Computed values

## neodymium gold antimonide Nd3Au3Sb4 in #220, (110) face
RPBE results
remark: relaxed again to a volume 11% larger than its try's
RPBE adsorption energy of C: 3.32 eV

## lanthanum zinc silicide LaZn3Si in #107, (112) face
RPBE results
RPBE adsorption energy of C: 2.98 eV

## calcium nickel phosphide Ca2Ni6P3 in #189, (10-10) face
RPBE results
RPBE adsorption energy of C: 2.31 eV

## strontium gold phosphide SrAuP in #194, (10-12) face
RPBE results
RPBE adsorption energy of C: 3.93 eV